When B2 adsorbed on Al-terminated γ-TiAl(110) is calculated with rev-vdW-DF2 (remark: this method missed its lab check), the formation energy (against BH3(g) and H2(g)) is -1.73 eV.
When an O atom (bonded to 4 In at 2.08 to 2.54 Å) in a-In2O3 (quenched structure 2, no defects) is calculated with LAK on r2SCAN geometries (remark: such values missed their lab check; a learned potential made the glass), the quadrupole coupling C_Q of ¹⁷O is -2.50 MHz.
When a pair of neutral K and Ni atoms in vacuum (lowest-energy electronic state found) is calculated with scalar-relativistic r2SCAN, the energy of the next electron configuration found above the lowest (0.25 Å apart) is 0.40 eV, the energy of the next electron configuration found above the lowest (0.35 Å apart) is 0.61 eV, the energy of the next electron configuration found above the lowest (0.4 Å apart) is 0.08 eV, the energy of the next electron configuration found above the lowest (0.6 Å apart) is 0.33 eV, the energy of the next electron configuration found above the lowest (1.8 Å apart) is 0.91 eV and the energy of the next electron configuration found above the lowest (2 Å apart) is 0.07 eV.
When wurtzite AlN with oxygen substituted on 6.25% of anion sites and a compensating cation-vacancy concentration of 2.08% of cation sites ((0001) thin film biaxially strained by -2%, Al47N45O3 simulation cell) is calculated with r2SCAN (remark: the same calculation in r2SCAN+rVV10 missed its lab check), the electromechanical coupling kt² is 3.6 %.
When a pair made of a Mg-on-Si substitution and a B-on-Si substitution in quartz (silicon dioxide) (P3221) (charge -2, spin 1/2, about C1 symmetry, nucleus: Si with 4 O at 1.59 to 1.63 Å, 3.09 Å from the atom with the most spin) is calculated with PBEsol on HSE06 geometries (remark: the isotropic part lacks core polarization), the isotropic ²⁹Si hyperfine coupling a is 2.06 MHz and the axial ²⁹Si hyperfine coupling b (A∥ = a + 2b) is -0.56 MHz.
We ran rev-vdW-DF2//r2SCAN+rVV10 on the reaction TiCl3* → TiCl2* + Cl* (further dissociation; following TiCl4 → TiCl3* + Cl*; the grafted Ti is bonded to three Mo of the surface) on Mo(110) clean surface (1.12 nm² surface cell) (remark: not checked against measurements) and found that its activation barrier is 0.03 eV and its reverse barrier is 0.07 eV.
We ran r2SCAN-D4//ωB97X-D3(BJ) on the Cl⁻ + GaCl(OH)⁺ ion-pair channel of gas-phase GaCl2(OH) under electron impact (remark: not checked against measurements) and found that its thermochemical threshold energy at 0 K is 8.67 eV.
When adsorption system of W(CO)6 on hydroxylated Y2O3(111) (bixbyite), 3.1 bridging OH nm^-2 (0.52 intact molecules per nm²) is calculated with rev-vdW-DF2//r2SCAN+rVV10 (remark: not checked against measurements), the adsorption energy (negative if bound) is -1.28 eV.
When an O atom (bonded to 3 Ga; 3.56 Å from the defect) at an O vacancy holding one H (charge +1; as H on metal; the missing O was bonded to 3 Ga; nearest metals Ga at 1.7 Å, Ga at 1.8 Å, Ga at 2.4 Å, Ga at 3.0 Å and Ga at 3.1 Å) in a-Ga2O3 is calculated with HSE06 on r2SCAN geometries (remark: such values missed their lab check; a learned potential made the glass; includes a lasting rearrangement of the glass), the quadrupole coupling C_Q of ¹⁷O is 5.72 MHz.
We ran B3LYP-D4/C-PCM on transition state 2 of the GeCl(OH)2-OGeH3 + HF2⁻ reaction in aqueous solution (Ge–O scission, cluster model of GeO2) (3 further explicit waters, etchant at 1 mol/L, associative path; at this point: H transfer) and found that its Ge-O distance (bond to the leaving group) is 1.917 Å and its magnitude of the imaginary frequency is 81 cm-1.
When the reaction Si2H5* + H* → SiH2* + SiH4(g) (elimination from an adsorbed fragment; the group's SiH3 leaves with the other site's H) at neighbouring atoms of two dimers in one row (Ge-Si2H5 and Ge-H) on otherwise H-covered Si(001) with a (2×1) reconstruction (2.36 nm² surface cell) is calculated with transition-state theory on r2SCAN+rVV10 (remark: not checked against measurements), the log10 of the rate constant of crossing the barrier in s⁻¹ (400 °C) is -3.1, the log10 of the rate constant of crossing the barrier in s⁻¹ (600 °C) is 0.8, the log10 of the rate constant of crossing the barrier in s⁻¹ (800 °C) is 3.2 and the log10 of the rate constant of crossing the barrier in s⁻¹ (1000 °C) is 4.9.
We ran PBEsol on the Zr vacancy on the Si/Zr-terminated (001) surface of CrB-type ZrSi (unreconstructed surface) (remark: the same calculation in r2SCAN missed its lab check on pure metals' adatoms; a lower path may exist; uses lower magnetic states in which it wasn't relaxed; this ideal face wouldn't be stable in equilibrium) and found that its migration barrier (across [100]) is 4.05 eV and its activation energy of diffusion, formation plus migration (across [100], stoichiometric crystal at 300 °C) is 4.77 eV.
We ran RPBE on interstitial N in the coincidence interface between Ta-terminated WC-type TaN(0001) and Si-terminated CoSi2(111) (solute coverage 1 atom per 0.86 nm², 7:12 coincidence cell, 10.9° rotation, TaN strained -2.2% and -2.2%) (remark: not checked against measurements; an idealized interface, with no sites tried inside the TaN) and found that its segregation energy from an interstitial site in bulk CoSi2 (negative if bound) (most stable site) is -2.29 eV.
When gaseous PdOBr (name: bromooxopalladium) is calculated with ωB97M-V//ωB97X-D3(BJ) (remark: a ground state's spin is unsure; spin-contaminated), the change in the cation's energy on relaxing from the neutral's geometry is -0.06 eV.
We ran PBE0-D3(BJ)/SMD//B3LYP-D4 on the aqueous cleavage of the Si-Si bond of SiH2-SiH2 in the ring SiH2(SiH2)5 (a cluster model of amorphous silicon) by water (3 additional explicit water molecules, pure water, associative mechanism) (remark: this method missed its lab check) and found that its Gibbs energy of the reactant complex relative to the separated reactants (25 °C) is 20.8 kJ/mol, its Gibbs energy of the first intermediate relative to the separated reactants (adduct, 25 °C) is 108.6 kJ/mol, its Gibbs energy of the second transition state relative to the separated reactants (Si-Si breaks, 25 °C) is 122.4 kJ/mol, its Gibbs energy of the second intermediate relative to the separated reactants (with the bond broken and a new group on the center, 25 °C) is 106.5 kJ/mol and its Gibbs energy of the product complex relative to the separated reactants (25 °C) is -20.5 kJ/mol.
We ran r2SCAN+rVV10 with PBEsol's Born charges and ε∞ on perovskite CaTiO3 with 2 N for O and 1 O vacancy in 8 formula units (lowest arrangement found, stress-free, space group P1, pseudocubic axes a ≤ b ≤ c, single domain at 0 K and fixed strain) (remark: this method missed its lab check; seems to include a switch that may be irreversible; the cell is polar, so this may be a frozen ferroelectric's response; r2SCAN+rVV10 overestimates undoped CaTiO3's permittivity) and found that its permittivity between fields of ±1 MV/cm (along c) is 135, its polarization induced by 1 MV/cm (along c, in the stiffer sense) is 8.51 μC/cm², its energy density stored at 1 MV/cm (along c, in the stiffer sense) is 3.60 J/cm³, its polarization induced by 1 MV/cm (along c, in the softer sense) is 15.19 μC/cm² and its energy density stored at 1 MV/cm (along c, in the softer sense) is 5.04 J/cm³.